First-principles data

[HSEsol] Al3RhMg3Si2 (space group P31m, No. 157), neutral boron at an interstitial site (B_{i}), 54-atom cell: density of states within about 0.4 eV of the Fermi energy = 0.260 states/eV per atom
[HSE06 hybrid DFT] Sr3Ga2Al2 (space group C2/m), Tl substituting for Al, 1 in 8: density of states within about 0.4 eV of the Fermi energy = 0.442 states/eV per atom
[DFT (PBEsol)] Zr5Sb3Se (space group P63/mcm), neutral Sb vacancy, 36-atom cell: density of states within about 0.4 eV of the Fermi energy = 0.619 states/eV per atom
[r2SCAN meta-GGA] Sn3Y10As3 (space group P-62m, No. 189), neutral arsenic vacancy (VAs), 32-atom cell: density of states within about 0.4 eV of the Fermi energy = 0.754 states/eV per atom